First-principles data

According to LAK on r2SCAN geometries, a Zn atom (bonded to 4 O; to 5 O without the defect; 2.13 Å from the defect) at an O vacancy (charge 0; the missing O was bonded to 1 In, 1 Ga and 2 Zn; nearest metals In at 1.7 Å, Zn at 1.9 Å, Zn at 2.1 Å, Ga at 2.6 Å and In at 3.3 Å) in amorphous InGaZnO4 (remark: such values missed their lab check; a learned potential made the glass) has a QCC C_Q for Zn-67 of 15.9 MHz.